Simulation summary

crystal & space group & system & functional & remark & direction-averaged hole mass mh (harmonic mean) [mₑ] \\
\hline
BiSb5Te9 & - & two-dimensional (2D) nanosheet & DFT (PBE) & - & 0.580 \\
Co2ZrWO8 & Amm2 & - & DFT (PBE) & not the ground state; doubtful: the gap is so narrow that the bands may be inverted & 4.766 \\